Computed values

| crystal | case | method | remark | smallest bond length d(Si–N) [Å] | max. Si-N bond distance [Å] | Si–Si bond distance to the adsorbed species [Å] |
|---|---|---|---|---|---|---|
| β-Si3N4(0001) with 6.0 NH2 and 6.0 NH per nm² | surface Si atom (bonded to 3 N, and to Si of the adsorbate; 1.4 Å below the adsorbate-free surface's top heavy atom) beside reacted SiCl2 (turned into Cl2H2NSi (with NH2 from the slab, on Si)), coverage 0.67 per nm² | r2SCAN+rVV10 | other products may be lower | 1.71 | 1.73 | 2.38 |